Simulation summary

Formula, Symmetry, Case, Method, Softest optical mode frequency at q = 0 (negative if unstable) [cm⁻¹]
HfZrSSe₃, #156, +1.5% biaxial strain in the (0001) plane, optB88-vdW, 20.29